DFT results

ordered Cd0.5Hg0.25Zn0.25Te0.25Se0.5S0.25 (Pm, #6) | PBEsol | arithmetic mean of the Voigt and Reuss shear moduli: 17.30 GPa | E_Hill: 46.76 GPa | highest phonon frequency at q = 0 for the cell used in the calculation: 259.7 1/cm | mixing energy relative to Cd2HgZnSe3S and Cd2HgZnTe3S in the Pmm2 structure: 8.129 meV per atom | Poisson's ratio (Hill): 0.352 | longitudinal wave speed cL in a polycrystal: 3.496 km/s
CdTiSeO6 (P312) | PBEsol | arithmetic mean of the Voigt and Reuss shear moduli: 48.84 GPa | E_Hill: 130.2 GPa | C11: 271.6 GPa | C12: 148.1 GPa | C13: 70.64 GPa
In5PAs4 (I-4m2) | SOGGA11 | arithmetic mean of the Voigt and Reuss shear moduli: 19.03 GPa | E_Hill: 51.35 GPa | C11: 87.24 GPa | C12: 34.85 GPa | C13: 48.70 GPa | C33: 71.38 GPa
RuNbAs (F-43m, #216) | PET-OMat-S+D3(BJ) (machine-learned potential) | arithmetic mean of the Voigt and Reuss shear moduli: 64.40 GPa | E_Hill: 173.2 GPa | C11: 255.4 GPa | C12: 151.1 GPa | C44: 74.15 GPa | Poisson's ratio (Hill): 0.345
CuPt2W (P4/mmm, #123) | PET-OMAD-S (machine-learned potential) | arithmetic mean of the Voigt and Reuss shear moduli: 101.8 GPa | E_Hill: 266.4 GPa | C11: 386.7 GPa | C12: 145.3 GPa | C13: 183.5 GPa | C33: 300.2 GPa
Rb2SrSe2O8 (R-3m) | MACE-MPA-0 (machine-learned potential) | arithmetic mean of the Voigt and Reuss shear moduli: 9.69 GPa | E_Hill: 26.36 GPa | C11: 42.82 GPa | C12: 33.38 GPa | C13: 18.62 GPa | C33: 54.85 GPa
W3Rh (Immm) | PET-OMat-S (machine-learned potential) | arithmetic mean of the Voigt and Reuss shear moduli: 93.00 GPa | E_Hill: 250.3 GPa | Poisson's ratio (Hill): 0.346 | longitudinal wave speed cL in a polycrystal: 4.785 km/s | transverse wave speed cT in a polycrystalline solid: 2.323 km/s | Debye temperature from elastic constants: 309.9 K
ordered ZrSn0.5Ge0.5O4 (Cmmm, #65) | PET-OMAD-S (machine-learned potential) | arithmetic mean of the Voigt and Reuss shear moduli: 88.20 GPa | E_Hill: 230.7 GPa | Poisson's ratio (Hill): 0.308 | longitudinal wave speed cL in a polycrystal: 7.335 km/s | transverse wave speed cT in a polycrystalline solid: 3.865 km/s | Debye temperature from elastic constants: 565.8 K
ordered Mg0.25Cd0.5Hg0.25S0.25Se0.75 (Pm, #6) | MACE-MPA-0 (machine-learned potential) | arithmetic mean of the Voigt and Reuss shear moduli: 14.36 GPa | E_Hill: 38.64 GPa | highest phonon frequency at q = 0 for the cell used in the calculation: 281.4 1/cm | mixing energy relative to Cd3HgSSe3 and Mg3HgSSe3 in the Amm2 structure: 4.240 meV per atom | Poisson's ratio (Hill): 0.345 | longitudinal wave speed cL in a polycrystal: 3.416 km/s
YBaBS4 (C2/m, #12) | SevenNet-0 (machine-learned potential) | arithmetic mean of the Voigt and Reuss shear moduli: 14.54 GPa | E_Hill: 39.12 GPa | Poisson's ratio (Hill): 0.345 | longitudinal wave speed cL in a polycrystal: 4.075 km/s | transverse wave speed cT in a polycrystalline solid: 1.981 km/s | Debye temperature from elastic constants: 231.7 K
CaAg2S2 (I41/amd) | PET-OMAD-S (machine-learned potential) | arithmetic mean of the Voigt and Reuss shear moduli: 18.27 GPa | E_Hill: 48.78 GPa | C11: 75.08 GPa | C12: 19.28 GPa | C13: 37.36 GPa | C33: 132.7 GPa
InScKCsCl6 (R3, #146) | PBEsol | arithmetic mean of the Voigt and Reuss shear moduli: 4.95 GPa | E_Hill: 13.62 GPa | highest phonon frequency at q = 0 for the cell used in the calculation: 272.9 1/cm | mixing energy relative to Cs2ScInCl6 and K2ScInCl6 in the R-3 structure: 4.468 meV per atom | Poisson's ratio (Hill): 0.375 | longitudinal wave speed cL in a polycrystal: 2.913 km/s